DFT results

21R-SiC (space group R3m) was studied in LAK, where its calculated smallest direct gap equals 3.854 eV. Experimentally, SiC (3C, F-43m) has a smallest direct gap of 6.0 eV (298 K).
cubic ordered Sc0.75Al0.25N (space group Pm-3m) was studied in RPBE, where its calculated smallest direct gap equals 0.524 eV.